Simulation summary

formula, system, theory, remark, "Δ(V_vac,top − V_vac,bottom) [mV]", switchable out-of-plane polarization P_2D (half the absolute change in dipole per area) [pC/m]
a parallel bilayer of BN sliding from Ab Bc to Ab Ca stacking, "under a vertical pressure of 8 GPa, sites lettered from the bottom, anions in capitals", HSE06-D3(BJ) on r2SCAN+rVV10 geometries, not checked against measurements, -571.3, 2.529